DFT results

α-cristobalite SiO2(101) with 4.9 Q3 silanols (single Si-OH) per nm², reaction O-SiHCl2* + NH3 → O-SiHCl(NH2)* + HCl (co-reactant's ligand exchange; following O-H* + SiHCl3 → O-SiHCl2* + HCl; the grafted Si is bonded to one O of the surface), 1.63 nm² cell by transition-state theory on r2SCAN+rVV10 (remark: this method missed its lab check on barriers; the products lie above the transition state) => lg(r/s⁻¹) per free surface site, gas → TS, 1 Torr, 100 °C 2.9, lg(r/s⁻¹) per free surface site, gas → TS, 1 Torr, 200 °C 2.4, lg(r/s⁻¹) per free surface site, gas → TS, 1 Torr, 300 °C 2.2, lg(r/s⁻¹) per free surface site, gas → TS, 1 Torr, 400 °C 2.0, common logarithm of the rate constant in s⁻¹ for the adsorbed reactant to cross the barrier at 100 °C 5.7, common logarithm of the rate constant in s⁻¹ for the adsorbed reactant to cross the barrier at 200 °C 7.1
H-terminated Si(110), reaction Si3H8(g) + H* → Si2H5* + SiH4(g) (exchange with a surface group; the molecule's Si atom gives one of its own H atoms to the leaving group, and takes the surface's) at a surface Si atom, 1.25 nm² cell by transition-state theory on RPBE//r2SCAN+rVV10 (remark: not checked against measurements) => lg(r/s⁻¹) per free surface site, gas → TS, 1 Torr, 400 °C -13.7, lg(r/s⁻¹) per free surface site, gas → TS, 1 Torr, 600 °C -10.1, lg(r/s⁻¹) per free surface site, gas → TS, 1 Torr, 800 °C -7.9, lg(r/s⁻¹) per free surface site, gas → TS, 1 Torr, 1000 °C -6.3